| Crystal | Space group | System | Functional | Volume per atom [A^3/atom] |
|---|---|---|---|---|
| Ta15Ru | Pm-3m | under 10 GPa | r²SCAN | 17 |